First-principles data

When triclinic C11H6O4 (P-1, No. 2) is calculated with r2SCAN+rVV10, the Bader volume averaged over C sites is 8.8 Å3, the Bader volume averaged over H sites is 5.8 Å3 and the Bader volume averaged over O sites is 16.3 Å3.
We ran r2SCAN meta-GGA on orthorhombic VRh6Zn5 (Cmmm, No. 65) and found that its Bader volume averaged over V sites is 9.0 Å3, its Bader volume averaged over Rh sites is 16.3 Å3 and its Bader volume averaged over Zn sites is 10.5 Å3.
When tetragonal Mg2Au9Zn (P4/mmm, No. 123) is calculated with r2SCAN meta-GGA, the Bader volume averaged over Mg sites is 5.6 Å3, the Bader volume averaged over Au sites is 20.2 Å3 and the Bader volume averaged over Zn sites is 11.8 Å3.
We ran r2SCAN meta-GGA on tetragonal Sc2OsGa (P4/mmm, No. 123) and found that its Bader volume averaged over Sc sites is 10.5 Å3, its Bader volume averaged over Os sites is 25.9 Å3 and its Bader volume averaged over Ga sites is 23.4 Å3.